DFT results

amorphous InGaO_x (In/Ga = 1/2), O atom (neighbours Ga at 1.85 Å (which has 4 O), Ga at 1.89 Å (4 O), Ga at 2.05 Å (5 O); 2.8 Å from the defect) at an O vacancy (charge +2; the missing O was bonded to 1 In and 2 Ga; nearest metals In at 2.1 Å, Ga at 2.2 Å, Ga at 2.4 Å, Ga at 3.0 Å and Ga at 3.7 Å)
functional: DFT-r2SCAN
remark: not checked against measurements; a learned potential made the glass; includes a lasting rearrangement of the glass; without the cell's charged background, about 0.2 eV higher per unit of positive charge; with the core hole its sign may differ
O 1s binding energy shift in the initial-state approximation, relative to the O mean in the pristine film: 0.40 eV
O 1s BE shift (initial state only, same atom, defective minus pristine): 1.23 eV

amorphous In-Zn oxide (In:Zn = 5:1), O atom (bonded to 3 In; 3.69 Å from the defect) at an O vacancy with one H 2.1 Å away (charge -1; as H on metal; the missing O was bonded to 3 In; the metals nearest to the vacant site are In at 1.7 Å, In at 1.8 Å, In at 2.2 Å, In at 3.6 Å and In at 3.9 Å)
functional: DFT-r2SCAN
remark: not checked against measurements; a learned potential made the glass; the structure isn't a minimum in HSE06; metals trap two of the electrons, and in HSE06 such forms are almost never as stable as charge +1; without the cell's charged background, about 0.2 eV higher per unit of positive charge; with the core hole its sign may differ
O 1s binding energy shift in the initial-state approximation, relative to the O mean in the pristine film: -0.74 eV
O 1s BE shift (initial state only, same atom, defective minus pristine): 0.05 eV

amorphous In-Ga-Zn-O (In:Ga:Zn = 5:1:6), O atom (bonded to 2 In and 1 Zn; 3.56 Å from the defect) at interstitial H (charge +1; as a hydroxyl; nearest metals Ga at 2.4 Å, In at 2.6 Å, Zn at 2.9 Å, In at 3.1 Å and In at 3.2 Å)
functional: DFT-r2SCAN
remark: not checked against measurements; a learned potential made the glass; without the cell's charged background, about 0.2 eV higher per unit of positive charge; with the core hole its sign may differ
O 1s binding energy shift in the initial-state approximation, relative to the O mean in the pristine film: -0.19 eV
O 1s BE shift (initial state only, same atom, defective minus pristine): 0.06 eV

amorphous GaZnO_x (Ga/Zn = 1/5), O atom (bonded to 1 Ga and 2 Zn; 2.79 Å from the defect) at interstitial H (charge -1; as a hydroxyl; nearest metals Ga at 2.4 Å, Zn at 2.4 Å, Zn at 2.8 Å, Zn at 3.0 Å and Zn at 3.1 Å)
functional: DFT-r2SCAN
remark: not checked against measurements; a learned potential made the glass; metals trap two of the electrons, and in HSE06 such forms are almost never as stable as charge +1; includes a lasting rearrangement of the glass; without the cell's charged background, about 0.2 eV higher per unit of positive charge; with the core hole its sign may differ
O 1s binding energy shift in the initial-state approximation, relative to the O mean in the pristine film: -0.24 eV
O 1s BE shift (initial state only, same atom, defective minus pristine): 0.01 eV

amorphous In-Ga-Zn-O (In:Ga:Zn = 4:1:1), O atom (bonded to 1 In, 1 Ga and 1 Zn; 3.36 Å from the defect) at an O vacancy (charge 0; the missing O was bonded to 3 In and 1 Zn; nearest metals In at 1.9 Å, In at 2.2 Å, Zn at 2.5 Å, In at 2.6 Å and Ga at 3.2 Å)
functional: DFT-r2SCAN
remark: not checked against measurements; a learned potential made the glass; with the core hole its sign may differ
O 1s binding energy shift in the initial-state approximation, relative to the O mean in the pristine film: 0.54 eV
O 1s BE shift (initial state only, same atom, defective minus pristine): 0.25 eV

amorphous InGaO_x (In/Ga = 1/5), O atom (bonded to 3 Ga; 2.71 Å from the defect) at an O vacancy holding one H (charge +1; as H on metal; the missing O was bonded to 1 In and 2 Ga; nearest metals Ga at 1.6 Å, Ga at 2.0 Å, In at 2.5 Å, Ga at 3.3 Å and Ga at 3.6 Å)
functional: DFT-r2SCAN
remark: not checked against measurements; a learned potential made the glass; without the cell's charged background, about 0.2 eV higher per unit of positive charge; with the core hole its sign may differ
O 1s binding energy shift in the initial-state approximation, relative to the O mean in the pristine film: -0.53 eV
O 1s BE shift (initial state only, same atom, defective minus pristine): 0.14 eV

amorphous InZnO_x (In/Zn = 2/1), O atom (bonded to 3 In and 1 Zn; 2.79 Å from the defect) at an O vacancy with one H 2.7 Å away (charge -1; as H on metal; the missing O was bonded to 3 In and 1 Zn; the metals nearest to the vacant site are In at 1.5 Å, In at 2.1 Å, Zn at 2.2 Å, In at 2.4 Å and In at 3.7 Å)
functional: DFT-r2SCAN
remark: not checked against measurements; a learned potential made the glass; it may ionize in a larger cell; metals trap two of the electrons, and in HSE06 such forms are almost never as stable as charge +1; without the cell's charged background, about 0.2 eV higher per unit of positive charge; with the core hole its sign may differ
O 1s binding energy shift in the initial-state approximation, relative to the O mean in the pristine film: -0.29 eV
O 1s BE shift (initial state only, same atom, defective minus pristine): -0.13 eV

amorphous GaZnO_x (Ga/Zn = 1/2), O atom (bonded to 4 Zn; 3.04 Å from the defect) at an O vacancy (charge 0; the missing O was bonded to 1 Ga and 3 Zn; nearest metals Zn at 1.4 Å, Ga at 1.7 Å, Zn at 2.5 Å, Zn at 2.7 Å and Zn at 2.8 Å)
functional: DFT-r2SCAN
remark: not checked against measurements; a learned potential made the glass; with the core hole its sign may differ
O 1s binding energy shift in the initial-state approximation, relative to the O mean in the pristine film: -0.26 eV
O 1s BE shift (initial state only, same atom, defective minus pristine): -0.37 eV